Q: What does r2SCAN+SOC give for a (10-10)-oriented surface of LaPd<sub>2</sub>Ga [P6<sub>3</sub>/mmc, hexagonal] (t<sub>film</sub> = 11.4 Å) (remark: doubtful: it includes the strain energy of another functional's geometry)?
A: The γ<sub>surf</sub> is 1.4 J m⁻².

Task: estimate the rev-vdW-DF2 result for a neutral Mg interstitial in MgSn3Zn2O6 [Pmm2] (24-atom cell, from the pure elements).
Answer: formation enthalpy -0.5 eV

Q: What does r2SCAN+rVV10 give for Rb<sub>2</sub>CdSnCl<sub>6</sub> [R-3, rhombohedral]?
A: The volume is 30 Å3/atom.

Task: estimate the BLYP result for Mn5Si3-type Zr5Si3 [P63/mcm].
Answer: DOS within ~0.4 eV of E<sub>F</sub> 0.553 states/eV per atom